Simulation summary

compound & symmetry & system & method & remark & result \\
\hline
BaTiO3 in the perovskite structure with 6 La and 6 Al substituting for Ba and Ti, respectively, per 8 f.u. & - & one quasi-random cell, stress-free, space group Ama2, pseudocubic axes a ≤ b ≤ c & DFT (LDA) & the same calculation in PBEsol on the r2SCAN+rVV10 structure missed its lab check & optical dielectric constant ε_opt (E ∥ a) 5.14; bb component of the electronic dielectric tensor 5.10; ε∞ along c 5.10 \\
the aqueous reaction H2O + Si(OH)3(Si(OH)3) → SiH(OH)3 + Si(OH)4 & - & undissociated molecules at 1 mol/L in pure water, no explicit solvent & r2SCAN-D4/SMD//B3LYP-D4 & checked against only a few measurements & ΔG of reaction (25 °C) -137.9 kJ mol⁻¹ \\
elementary step SiH3CH3* → CH3* + SiH3* on NiSi(111) (Ni/Si termination) precovered with 1.3 N,N'-diisopropylacetamidinate per nm² & - & 1.54 nm² cell, iPr-amd: N,N'-diisopropylacetamidinate & optB88-vdW//rev-vdW-DF2 & the same calculation in rev-vdW-DF2 missed its lab check on clean surfaces' barriers; only an estimate, as no saddle converged & activation energy of the reverse reaction from the separately adsorbed products 2.26 eV; transition-state energy referenced to the vapour-phase reactant 0.86 eV \\
the reaction CH3CH2OH* → CH3CHOH* + H* on Ir(111) precovered with 2.9 CH2CHCH2 per nm² & - & 1.03 nm² cell & r2SCAN+rVV10//rev-vdW-DF2 & the same calculation in rev-vdW-DF2 missed its lab check on clean surfaces' barriers; it binds differently on the clean surface & ΔΔE_TS (covered − clean, each vs. gas phase) 0.48 eV \\
amorphous phase of In-Ga-Zn-O with 10:1:1 cation stoichiometry & - & O atom (bonded to 2 In and 1 Ga; 2.68 Å from the defect) at interstitial H (charge +1; as a hydroxyl; nearest metals In at 2.7 Å, In at 2.7 Å, In at 2.9 Å, Zn at 3.1 Å and In at 3.1 Å) & DFT (r2SCAN) & not checked against measurements; a learned potential made the glass; without the cell's charged background, about 0.2 eV higher per unit of positive charge; with the core hole its sign may differ & initial-state contribution to the O 1s binding energy shift from the average over O atoms in the defect-free film -0.08 eV; O 1s BE shift (initial state only, same atom, defective minus pristine) 0.00 eV \\
wurtzite AlN & P63mc & Hf on Al's site next to Ti on Al's site, charge +1, spin 1/2, about Cs symmetry, nucleus: Hf with 5 N at 2.01 to 2.90 Å, part of the defect, 3.15 Å from the atom with the most spin & hybrid DFT (HSE06) & hardly checked against measurements for such a metal; the isotropic part lacks core polarization & smallest-magnitude principal value of the ¹⁷⁷Hf hyperfine tensor -1.54 MHz; intermediate-magnitude principal value of the ¹⁷⁷Hf hyperfine tensor -6.13 MHz; ¹⁷⁷Hf principal hyperfine coupling constant (largest in magnitude) -6.26 MHz \\
phosphorus atom adsorbed on the Al/Ni termination of NiAl(110) & - & P areal density 1.4 nm⁻², minimum-energy site & BEEF-vdW on rescaled rev-vdW-DF2 geometries & the same calculation in rev-vdW-DF2 missed its lab check on pure metals & P adsorbate formation energy relative to PH3(g) less 3/2 H2(g) (negative means exothermic) -0.89 eV \\
gaseous FeI3 & - & name: iron triiodide & r2SCAN-D4//ωB97X-D3(BJ) & not checked against measurements; this method's vertical and adiabatic electronic energies are in an impossible order, so at least one is poor & IP_vert 8.89 eV; AIE (cation rearranges) 9.55 eV \\
elementary step Rh(MeNC(Me)NMe)(CO)2* → Rh(CH3NC(CH3)NCH2)(CO)2* + H* on an B-precovered (23.5 nm⁻²) Rh(111) slab & - & 1.57 nm² cell, Me-amd: N,N'-dimethylacetamidinate & RPBE//rev-vdW-DF2 & the surface itself rearranges; an adsorbed state may be short-lived; the layer has a lower arrangement that the search missed; the search may have missed a lower arrangement of the layer & intrinsic activation energy of the surface step, from the adsorbed reactant 0.55 eV \\
VN & P-6m2 & F trapped at a vacancy of N & RPBE on rescaled r2SCAN geometries & not checked against measurements & base-10 logarithm of the number of vacancies per host atom needed to bind half of the fluorine atoms at 100 °C -70.3; base-10 logarithm of the number of vacancies per host atom needed to bind half of the fluorine atoms at 400 °C -39.3; base-10 logarithm of the number of vacancies per host atom needed to bind half of the fluorine atoms at 800 °C -25.0 \\
amorphous phase of In-Ga-Zn-O with 1:3:2 cation stoichiometry & - & Zn atom (bonded to 3 O and 1 H; to 4 O without the defect; 1.80 Å from the defect) at an O vacancy holding two H (charge +2; as one H on metal and a hydroxyl; the missing O was bonded to 1 Ga and 3 Zn; nearest metals Zn at 1.8 Å, Zn at 1.9 Å, Ga at 2.2 Å, Zn at 2.9 Å and Ga at 3.3 Å) & LAK on r2SCAN geometries & such values missed their lab check; a learned potential made the glass & ⁶⁷Zn quadrupolar coupling constant C_Q 13.0 MHz \\
amorphous ternary oxide containing gallium and zinc in a mole ratio of 1 to 1 & - & Ga atom (neighbours O at 1.83, 1.84, 1.86 and 1.95 Å; nearest metal Zn at 2.77 Å; 4.62 Å from the defect) at an O vacancy holding one H (charge 0; as H on metal; the missing O was bonded to 1 Ga and 2 Zn; nearest metals Ga at 1.7 Å, Zn at 2.0 Å, Zn at 2.1 Å, Ga at 2.9 Å and Zn at 3.3 Å) & DFT (r2SCAN) & not checked against measurements; a learned potential made the glass; it may ionize in a larger cell; this method's Ga and In couplings were 30 to 70% too small in two measured radicals; the isotropic part lacks core polarization; this form is never the stable one in HSE06 & A_iso(⁶⁹Ga) 96.0 MHz; smallest-magnitude principal value of the ⁶⁹Ga hyperfine tensor 94.1 MHz; principal ⁶⁹Ga HFCC (middle in magnitude) 94.4 MHz; ⁶⁹Ga hyperfine principal value (largest in magnitude) 99.4 MHz \\
α-quartz GeO2 & #152 & migration of the Co interstitial, path: the lowest for long-range travel along one line, charge +2 & DFT-PBEsol & not checked against measurements & E_mig 0.27 eV \\
amorphous ternary oxide containing gallium and zinc in a mole ratio of 1 to 5 & - & O atom (bonded to 4 Zn; 3.06 Å from the defect) at an O vacancy holding two H (charge +2; as one H on metal and a hydroxyl; the missing O was bonded to 4 Zn; nearest metals Zn at 1.9 Å, Zn at 1.9 Å, Zn at 2.3 Å, Zn at 2.9 Å and Zn at 3.1 Å) & LAK on r2SCAN geometries & such values missed their lab check; a learned potential made the glass & C_Q(¹⁷O) -2.47 MHz \\
surface reaction CH3NCHCCH2* → CH2CCHNCH2* + H* over θ-CuAl2(101) (Al/Cu termination) & - & - & rev-vdW-DF2 & not checked against measurements & ΔE of reaction with adsorbates at infinite separation 0.71 eV \\
a-HfO2/ML-MoS2 & - & Mo atom (bonded to 5 S at 2.38 to 2.40 Å and 1 Cl at 2.47 Å; bonded to the added Cl; 3.1 Å into the monolayer MoS2 from the interface) at Cl on S's site with added H (charge +1; spin moment 1 μB; 0.6 Å into the monolayer MoS2 from the interface) in a stack & r2SCAN ΔSCF on HSE06+D3(BJ) geometries & atoms' shifts narrowly missed their lab check; one small model of the interface; the mean of any spin-split line & molybdenum 3d binding-energy shift relative to the mean line inside defect-free monolayer MoS2 0.06 eV \\
lutetium-doped Hf0.5Zr0.5O2 in the polar Pca2_1 phase, Lu on 6.25% of cation sites with compensating V_O on 1.56% of O sites & - & (111) film, equibiaxial strain 0%, one SQS realization (Hf15Zr15Lu2O63), lowest unconstrained path found for polarization switching in 32 f.u. & r2SCAN+rVV10 & not checked against measurements; its saddle is one of uniform reversal & polarization reversal barrier 42.7 meV per formula unit \\
baddeleyite-type HfO2 & - & Sr–Nb complex (Sr_Hf–Nb_Hf), charge 0, spin 1/2, about C1 symmetry, nucleus: Nb with 7 O at 1.83 to 2.27 Å, part of the defect, 3.87 Å from the atom with the most spin & PBEsol on HSE06 geometries & not checked against measurements; this charge is never the stable one & ⁹³Nb NQCC 85.1 MHz \\
Ti3SiC2 & P63/mmc & interstitial O, most stable site, O taken from O2 gas & PBEsol on rescaled r2SCAN geometries & not checked against measurements; the lowest interstitial has a host atom off its site, which may take a high barrier to reach & heat of solution without zero-point correction -2.67 eV; impurity solution energy after r2SCAN zero-point correction -2.65 eV \\
surface reaction SiH4_ad → SiH3_ad + H_ad on Si-terminated NiSi2(111) in the presence of 15.6 coadsorbed Ni per nm² & - & 1.15 nm² surface supercell & RPBE//rev-vdW-DF2 & it binds differently on the clean surface & ΔΔE_TS (covered − clean, each vs. gas phase) -1.86 eV \\
HfZrO4 & #7 & substitutional C impurity at the O site, on the O sublattice with 2 Hf and 2 Zr neighbours, average bond length 2.19 Å, total magnetization 0 μB for q = +2 and 1 μB for q = +1, in a metastable structure at q = +2 & hybrid DFT (HSE06) & one charge is never the lowest (negative U); such barriers missed their lab check, and real ones can be far lower & classical barrier for electron capture at charge state +2 (configuration-coordinate diagram) 0.48 eV; electron capture barrier from Marcus theory (initial charge state +2) 0.42 eV \\
SiH3 adsorbed on Ni-terminated δ-Ni2Si(100) (axes b < a < c) precovered with 22.9 Ni per nm² & - & 1.05 nm² surface supercell & rev-vdW-DF2 & this method missed its lab check on clean surfaces & formation energy w.r.t. SiH4(g) + H2(g) -2.28 eV; change in adsorption energy relative to the clean surface (positive = weaker binding) -0.40 eV \\
β-Si3N4 & P63/m & Pd on Si's site, charge -2, spin 1, about Cs symmetry, nucleus: Si with 4 N at 1.64 to 1.77 Å, 2.95 Å from the atom with the most spin, mean of 2 alike & r2SCAN on HSE06 geometries & the isotropic part lacks core polarization & isotropic part of the ²⁹Si hyperfine tensor -2.71 MHz; anisotropic ²⁹Si hyperfine constant b (A∥ = a + 2b) -0.61 MHz \\
single Sb adatom at an A step (with a square microfacet) of Zn(0001) & - & - & RPBE & not checked against measurements & adsorption energy at the base of the step, with respect to an isolated atom (negative means binding) -2.714 eV \\
bare Si(001)-(2×1) surface, biaxial strain −1.5% & - & neutral Te atom on Si's site, surface cell area 2.29 nm² & RPBE//r2SCAN+rVV10 & r2SCAN+rVV10 missed its lab check; its electronic state is in doubt; may include the trapping of the dopant's carrier & energy of the atom in the fourth layer between the dimer rows relative to the ninth layer -0.50 eV; energy of the atom in the sixth layer relative to the ninth layer -0.19 eV \\
scandium-doped HfO2 in the polar Pca2_1 phase, Sc on 6.25% of cation sites with compensating V_O on 1.56% of O sites & - & (111) thin film, in-plane biaxial strain +1%, one Hf30Sc2O63 quasirandom supercell, homogeneous ferroelectric switching along the polar/spacer layer-exchange path & HSE06 on r2SCAN+rVV10 geometries & another path to the same state is lower & calculated band-gap energy (at the transition state) 5.4 eV \\
α-Al2O3 & - & interstitial Ni, charge -1, spin 1/2, about C1 symmetry, nucleus: Ni with 3 O at 1.97 to 2.22 Å and 4 Al at 2.18 to 2.28 Å, part of the defect and with the most spin & hybrid DFT (HSE06) & transition-metal guests' couplings missed their lab check; this charge is never the stable one & nickel-61 hyperfine coupling tensor eigenvalue closest to zero -762 MHz; ⁶¹Ni principal hyperfine coupling constant of intermediate magnitude -775 MHz; ⁶¹Ni A-tensor principal value of greatest magnitude -817 MHz; core-polarisation contribution to a_iso(⁶¹Ni) -3.87 MHz \\
the aqueous cleavage of the Si-C bond of SiF3-CH2F (a cluster model of a low-k film, as made or after a plasma) by F⁻ & - & 3 further explicit waters, etchant at 1 mol/L, associative path & DLPNO-CCSD(T)/CBS//B3LYP-D4 plus ωB97M-V/SMD solvation & this method missed its lab check & free energy of intermediate 1 (adduct) at 25 °C with respect to the separated reactants -34.4 kJ mol⁻¹; G_rel(TS2) at 25 °C (Si–O bond making, isolated reactants = 0) -13.5 kJ mol⁻¹; Gibbs free energy change from the separated reactants to the second intermediate, an adduct, at 25 °C -18.0 kJ mol⁻¹; relative free energy of the third TS with respect to the separated reactants, Si-C scission and H transfer at 25 °C 94.8 kJ mol⁻¹; free energy of the product complex with respect to the isolated reactants at 25 °C -142.7 kJ mol⁻¹ \\
beta-Ga2O3 & #12 & Li–Li complex (Li_Ga–Li_Ga), charge -1, spin 1/2, on the Ga site with 4 O at a mean 1.84 Å and the Ga site with 4 O at a mean 1.84 Å, about C2 symmetry, nucleus: Ga with 6 O at 1.92 to 2.11 Å, 4.46 Å from the atom with the most spin, mean of 2 alike & r2SCAN on HSE06 geometries & the isotropic part lacks core polarization; in a test radical the isotropic part was over 25% off the all-electron value & A_iso(⁶⁹Ga) -2.07 MHz; anisotropic part (A∥ − a_iso)/2 of the ⁶⁹Ga hyperfine interaction 0.15 MHz \\
the aqueous oxidation of the Si-Si bond of SiH2(OH)-SiH3 (a cluster model of silicon) by ClO⁻ & - & 3 further explicit waters, etchant at 1 mol/L, an alternative to the lowest path found, multistep oxidation & PBE0-D3(BJ)/SMD//B3LYP-D4 & this method missed its lab check; only the oxidant's O transfer was searched, and its Cl transfer may be much faster & Gibbs free energy barrier at 25 °C (largest rise from the reactants or any preceding minimum) 39.9 kJ mol⁻¹ \\
IrO2 & #136 & migration of the Li interstitial & DFT (r2SCAN) & not checked against measurements & migration energy along [001] 0.22 eV; barrier to long-range 3D migration 2.02 eV; solution energy at the highest saddle point, relative to bulk Li -1.24 eV \\
W(110), with half a layer of O in threefold hollows (2×1) & - & F atom (in F5Mo; bonded to Mo; F-Mo 1.85 Å; one of 2 alike) of reacted MoF6 (split into F5Mo (on O and W) and F (on W)), coverage 0.88 per nm² & RPBE ΔSCF on r2SCAN+rVV10 geometries & not checked against measurements; other products may be lower & F 1s binding energy shift relative to F bonded to Mo in gas-phase MoF6 (work function of the adsorbate-free surface added) -4.25 eV \\